Calculated properties

Within HSE06-D3(BJ)//r²SCAN+rVV10 with a CCSD(T) cluster correction, the reaction Si3H8(g) → SiH(SiH3)2* + H* (dissociative adsorption) at the two atoms of one dimer (bare Si and bare Si) on otherwise H-covered Si(001)-2×1 (2.36 nm² cell) (remark: r2SCAN+rVV10 missed its lab check on barriers) is found to have a surface reaction barrier from the adsorbed reactant, E_act of 0.36 eV, a ΔETS with reactants at infinite separation as reference of -0.28 eV, a ΔE‡_rev of 2.50 eV and an Ea,overall (largest energy increase from any state to a later one) of 0.36 eV.
Within r²SCAN+rVV10, a single Pt adatom on bare β-Si3N4(0001) (unreacted with the surface) (remark: this method missed its lab check; the surface is metastable, as it has a lower form) is found to have an E_bind vs. free atom (> 0 if bound) of 5.59 eV.
Within HSE06 (relaxed in HSE06), O-vacancy defect in an a-In-Zn-O film composition of In:Zn = 5:1 (atomic) (174-atom supercell, sample 7) (remark: a learned potential made the glass; not checked against measurements; the highest saddle's energy is only estimated; corrected for the glass's own relaxation) is found to have a long-range migration enthalpy Em from the ground-state site, q = +2 of 0.82 eV.
An O atom (bonded to 2 In and 1 Ga; to 3 In and 1 Ga without the defect; 3.39 Å from the defect) at interstitial H (charge +1; as a hydroxyl; nearest metals Ga at 2.5 Å, In at 2.7 Å, Zn at 3.0 Å, In at 3.2 Å and Ga at 3.6 Å) in a-InGaZnO4 cooled at a rate of 270 × 10¹² K/s was studied in r²SCAN (remark: such values missed their lab check; a learned potential made the glass; the sign means little, as η is near 1), where its ¹⁷O quadrupole coupling constant (C_Q) equals -4.65 MHz and its EFG asymmetry parameter η equals 0.92.
A vacancy of Si next to interstitial H in 4H-SiC [P63mc] (4H polytype, charge 0, spin 3/2, on the hexagonal site of Si, about C3v symmetry) was studied in r²SCAN on HSE06 geometries (remark: such values missed their lab check; a state with opposed spins is lower; not HSE06's ground state; not corrected for spin contamination), where its spin-spin dipolar zero-field splitting parameter D equals 1433 MHz and its magnitude of the spin-spin contribution to the fine-structure parameter E equals 0.00 MHz.
Within r²SCAN+rVV10, bis(ethylcyclopentadienyl)ruthenium adsorbed on a full inhibitor layer of benzoic acid (bound by PhCOOH + OH* → C7H5O2* + H2O; 0.7 per nm²) on methylated a-SiO2 (SiOCH model) with 2.8 Si-CH3 and 1.4 OH per nm² (supercell area of 1.45 nm²) (remark: not checked against measurements; one patch of a glass that a learned potential made; the slab may have a lower form) is found to have an E_ads of the molecule (negative = bound) of -0.80 eV.
Within rev-vdW-DF2 with HSE06 band edges, O replacing N in GaAl7N8 [Cm] (ordered alloy, 4b site with 3 Al and 1 Ga nearest neighbors at an average distance of 1.90 Å, chemical potentials set to those of the pure elements) (remark: a lower state may be missing; not checked against measurements) is found to have a defect formation energy at mid-gap of -2.26 eV and a defect charge state q (EF at midgap) of 1 e.
interstitial In in amorphous WN (largest interstitial voids as initial sites, relaxed, arithmetic mean over sites) was studied in r²SCAN (remark: not checked against measurements; a learned potential made the glass; the glass settled further at some sites), where its solution energy with bulk indium as the reference state equals 1.90 eV.
the gas-phase dissociative electron attachment e⁻ + (SiF3)2O → SiF3O⁻ + SiF3 (parent molecule: hexafluorodisiloxane) was studied in PBE0-D3(BJ)//ωB97X-D3(BJ) (remark: not checked against measurements), where its thermochemical onset at 0 K equals 1.88 eV.
Within HSE, an interstitial B atom in monoclinic HfO2 [P21/c] (energetically preferred configuration in each charge state) (remark: not checked against measurements) is found to have a lowest principal value of the elastic dipole tensor for q = +3, EF = E_VBM (positive = expansive) of -2.6 eV, an intermediate principal double-force moment of the defect (elastic dipole, positive = expansive), charge +3, Fermi level at the top of the valence band of 15.5 eV and a maximum principal elastic dipole, charge +3, EF − E_VBM = 0 (positive for expansion) of 18.8 eV.
perovskite CaTiO3 with 2 Sn for Ti in 8 formula units (one quasi-random cell, stress-free, space group P21, pseudocubic axes a ≤ b ≤ c) was studied in LDA (remark: not checked against measurements; includes local shifts around the defects), where its average a-axis polar displacement of titanium atoms equals 0.012 Å, its average Ti polar off-centering along b equals 0.000 Å and its site-averaged Ti polar displacement δc equals 0.000 Å.
a freestanding (111)-oriented brookite (Pbca) TiO2 film 4 cation layers thick (Miller indices referred to a 9.2 × 5.4 × 5.1 Å cell, clean surface) was studied in r²SCAN+rVV10 (remark: not checked against measurements), where its mean cation–anion bond length in cation layer 1 (numbered from the surface, average of the two faces) equals 1.899 Å and its mean cation–anion bond length in cation layer 2 (numbered from the surface, average of the two faces) equals 1.940 Å.
Within r²SCAN, a freestanding (10-10) thin film (t = 0.7 nm) of Ru [P63/mmc] (ordered oxygen adlayer of 8.7 atoms per nm² on top of a slab of 6 atomic layers, each face cut at a plane of ruthenium 0.78 Å above the next plane) (remark: this method missed its lab check on elements' work functions; magnetic here, unlike the bulk, perhaps spuriously) is found to have a (Φ_top + Φ_bottom)/2 of 5.28 eV.
Cr replacing Al in α-Al2O3 (energetically preferred configuration in each charge state) was studied in HSE (remark: the supercell may bias an open shell's anisotropy; not checked against measurements), where its change in defect formation energy at -1.5% volumetric strain under hydrostatic deformation, charge state -1, Fermi level at the VBM equals 188 meV, its change in defect formation energy at +1.5% volumetric strain under hydrostatic deformation, charge state -1, Fermi level at the VBM equals -185 meV, its formation energy at -2% (001) biaxial strain relative to the unstrained crystal, charge state -1, Fermi level at the valence band maximum equals 362 meV, its formation energy at +2% (001) biaxial strain relative to the unstrained crystal, charge state -1, Fermi level at the valence band maximum equals -586 meV, its strain-induced shift in formation energy for the lowest-energy defect orientation, uniaxial stress along [100], -1% strain, q = -1, EF = E_VBM equals 36 meV and its strain-induced shift in formation energy for the lowest-energy defect orientation, uniaxial stress along [100], +1% strain, q = -1, EF = E_VBM equals -131 meV.
Within r²SCAN, C on N's site next to Li on Al's site in wurtzite AlN [P63mc] (in its lowest form at each charge) (remark: not checked against measurements) is found to have an E(1−/2−) - E_VBM of 1.76 eV, a dε(-1/-2)/dP, referenced to the VBM of 8 meV/GPa and a linear pressure coefficient of E_CBM − ε(-1/-2) of 34 meV/GPa.
gaseous Ta(OEt)⁻ (quartet, anion of: ethoxotantalum) was studied in PBE0-D3(BJ)//ωB97X-D3(BJ) (remark: the doublet is spin-contaminated, so the true gap may differ much), where its electronic spin-state splitting E_doublet − E_quartet equals 0.35 eV.
Within r²SCAN+rVV10 on r²SCAN geometries, one impact of a neutral 15 eV Ar atom on bare Mo(110) (incident along the normal, on a line that passes 0.87 Å from Mo at the top and 0.84 Å from Mo 2.1 Å below the top, slab at 0 K, at the moment of the greatest force on the projectile) (remark: not checked against measurements; one trajectory, not a mean) is found to have a PE vs. resting slab + distant projectile of 9.47 eV.
The ligand transfer F* + SnCl4 → Cl* + SnFCl3, which hands Cl to a top Al atom (originally bonded to 5 F) on α-AlF3(01-12) at the pentacoordinated surface site (cell area 1.92 nm²) was studied in RPBE//r²SCAN+rVV10 (remark: not checked against measurements; the ligand ends on another atom), where its reaction energy from the separated reactants to the separated products equals 0.71 eV.
the reaction CHCO* → CHC* + O* on Ir(211) was studied in optB88-vdW//rev-vdW-DF2 (remark: not checked against measurements), where its ΔE_rxn (species adsorbed separately) equals -0.57 eV.
An O atom (in ClMoO2; bonded to Mo) of the adsorbed product of the step O-H* + MoO2Cl2 → O-MoO2Cl* + HCl on hydroxylated (001) face of monoclinic-phase ZrO2 bearing 7.5 bridging OH groups per square nanometer (0.93 nm⁻² coverage) was studied in PBEsol ΔSCF on r²SCAN+rVV10 geometries (remark: not checked against measurements; the product may have lower forms), where its ΔBE(O 1s) vs. O bonded to Mo in MoO2Cl2(g) equals -2.86 eV.
Within LAK on r²SCAN geometries, an In atom (bonded to 5 O; 1.79 Å from the defect) at an O vacancy holding one H (charge -1; as H on metal; the missing O was bonded to 2 In and 1 Ga; nearest metals In at 1.7 Å, In at 1.8 Å, In at 2.1 Å, In at 3.0 Å and In at 3.6 Å) in amorphous In-Ga-Zn-O (In:Ga:Zn = 4:1:1) (remark: such values missed their lab check, which had only other elements; a learned potential made the glass; it may ionize in a larger cell; metals trap two of the electrons, and in HSE06 such forms are almost never as stable as charge +1) is found to have a QCC C_Q for In-115 of 126 MHz.
Within transition-state theory on rev-vdW-DF2//r²SCAN+rVV10, the reaction Ru(EtCp)2 → C14H17Ru* + H* (by C-H scission; Ru(EtCp)2 = bis(ethylcyclopentadienyl)ruthenium) at a full inhibitor layer of 1-hexyne (bound by BuCCH → C6H9* + ½ H2; 6.1 per nm²) on bare Cu(111) (1.48 nm² cell, gas at 10 Pa) (remark: not checked against measurements; a surface atom is drawn up, over an unknown barrier; from a constrained structure, not a true saddle; the final products' energy is unknown; with estimated vibrations) is found to have a log10 of the net turnover frequency in s⁻¹ at 150 °C, neglecting competing reactions of -48.1, a log10 of the net turnover frequency in s⁻¹ at 250 °C, neglecting competing reactions of -39.0 and a log10 of the net turnover frequency in s⁻¹ at 350 °C, neglecting competing reactions of -32.8.
Within r²SCAN+rVV10//rev-vdW-DF2, the reaction Ti(CH3)* + H* → Ti* + CH4* on Si-terminated TiSi(210) (axes b < c < a) (remark: the same calculation in rev-vdW-DF2 missed its lab check; the saddle is only one stage's, and another may be higher; DFT didn't follow the whole path) is found to have an activation energy relative to the separately adsorbed reactants of 0.65 eV.
Within HSE06-D3(BJ)//r²SCAN+rVV10, the etch step HF(g) → F (on 1 Mo) + H (on 2 Mo) (HF splitting its H-F bond, starting over Mo and S) on monolayer MoS2, with one top S in 16 missing (1.40 nm² cell) (remark: not checked against measurements) is found to have an E(TS) − E(adsorbed reactants) of 0.65 eV, a saddle-point energy relative to the separated-reactant asymptote of 0.43 eV and a backward activation energy Ea,b of 0.41 eV.